Computed values

At the DFT-PBE level, substitutional B on the Si site (site 2 of 2) in ordered Ge0.5Si2.5N4 (I-4, #82) (1 out of 10) shows a length of lattice vector a of 6.489 Å, a unit-cell parameter c of 6.518 Å, an average distance from the dopant site to its 4 nearest neighbors of 1.634 Å and a volume change per atom of -2.431 %.

At the DFT-PBE level, ZrNbCN (P4/mmm, #123) (+3.6% biaxial strain in the (001) plane, indexed on the ordered cell) shows a density of states within about 0.4 eV of the Fermi energy of 0.380 states/eV per atom.